Formula  Case  Method  Remark  Result
4H-SiC  F_i defect, in its lowest form at each charge  DFT-HSE06  not checked against measurements  transition level above valence band (+1/-1) 0.94 eV; pressure coefficient of the transition level's height above the valence band (+1/-1) -4 meV/GPa; pressure coefficient of the transition level's depth below the conduction band (+1/-1) 6 meV/GPa
m-HfO2  F_O–Si_Hf, in its lowest form at each charge  DD-r2SCAN  not checked against measurements  transition level above valence band (+1/0) 5.19 eV; pressure coefficient of the transition level's height above the valence band (+1/0) 33 meV/GPa; pressure coefficient of the transition level's depth below the conduction band (+1/0) -25 meV/GPa